First-principles data

1. orthorhombic ordered GeTe₀.₅S₀.₅ [Pmc2₁]: r2SCAN+D4 formation energy -0.11 eV/atom